* CoNi3Ge2Si2 (space group Pm), -1.2% biaxial strain in the (001) plane: SevenNet-0 (machine-learned potential) V/N 12.7 Å³ per atom